Compound  Space group  Theory  Excess of the least direct gap over the band gap by DD-r2SCANH [eV]
Na2ZnTiO4  C222_1, no. 20  DD-r2SCANH with spin-orbit coupling  0.15
ordered Mg0.2Zn0.8Te  I-4, no. 82  DD-r2SCANH with spin-orbit coupling  0.00
K2COS2·2H2O  P1, no. 1  DD-r2SCANH  0.12
Tl2CuScBr6  Fm-3m, no. 225  DD-r2SCANH with spin-orbit coupling  0.00
Ge2SiO6  C2, no. 5  DD-r2SCANH with spin-orbit coupling  0.09
KNaO  P4/nmm, no. 129  DD-r2SCANH  0.10
Rb2Pb2O3  I2_13, no. 199  DD-r2SCANH with spin-orbit coupling  0.01
Na4LiF5  R-3m  DD-r2SCANH  0.00
Si2O3(OH)2  C2, no. 5  DD-r2SCANH  0.04
Cs2LiBr3  I-4m2, no. 119  DD-r2SCANH with spin-orbit coupling  0.00
Ba3Lu2O6  R-3c  DD-r2SCANH with spin-orbit coupling  0.03
Na4TlI3Br2  C2/m  DD-r2SCANH with spin-orbit coupling  0.00